tetragonal CsRbK₂Ca₄As₄ in I4mm by HSE06 hybrid DFT => cell volume per atom 35 Å^3/atom
triclinic Co₉AgCu₂ in P1̄ by EAM (force field) => cell volume per atom 12 Å^3/atom
monoclinic Sr₂Ni₃O₈ in C2/m by r2SCAN meta-GGA => cell volume per atom 12 Å^3/atom
monoclinic ordered BaSi₀.₂₅Ge₀.₇₅ in Cm, uniaxial strain ∥ [010]: -0.8% by HSE06 hybrid DFT => cell volume per atom 33 Å^3/atom